We ran HSE06 hybrid DFT on monoclinic Y3InGa3AlN8 in #6 (remark: doubtful: it includes the strain energy of another functional's geometry) and found that its ΔH_mix relative to In4Ga3AlN8 (Pm) and Y4Ga3AlN8 (Pm) is 3.738 meV/atom.